clean Ru(0001) surface, reaction HfCp(NMe2)3 → C11H22HfN3* + H* (by C-H scission; HfCp(NMe2)3 = (cyclopentadienyl)tris(dimethylamido)hafnium) at a full inhibitor layer of 2,2,6,6-tetramethyl-3,5-heptanedione (enol) (bound by Hthd → C11H19O2* + ½ H2; 1.9 per nm²), surface cell area 1.57 nm², p = 10 Pa; transition-state theory on rev-vdW-DF2//r2SCAN+rVV10 (remark: not checked against measurements; with estimated vibrations); Arrhenius Ea of the reaction from the adsorbed state at 250 °C 2.08 eV; decadic logarithm of the rate coefficient in s⁻¹ for reaction out of the adsorbed state at 250 °C -11.6; log10 of the reactive sticking coefficient at 250 °C -26.1
amorphous HfO2 film surface with an areal OH density of 6.7/nm², reaction [C2H3O2]* + Hf(OtBu)4 → OtBu* + [C2H3O2]Hf(OtBu)3* (Hf(OtBu)4 = tetrakis(tert-butoxo)hafnium) at a full inhibitor layer of acetic acid (bound by AcOH + OH* → C2H3O2* + H2O; 6.7 per nm²), surface cell area 1.19 nm², p = 10 Pa; transition-state theory on rev-vdW-DF2//r2SCAN+rVV10 (remark: not checked against measurements; crowded by its periodic images; from a constrained structure, not a true saddle; one patch of a glass that a learned potential made; other bonds change too; with estimated vibrations); Arrhenius Ea of the reaction from the adsorbed state at 250 °C 2.27 eV; decadic logarithm of the rate coefficient in s⁻¹ for reaction out of the adsorbed state at 250 °C -8.7; log10 of forward reaction events per site per second at 250 °C, disregarding the reverse reaction -19.8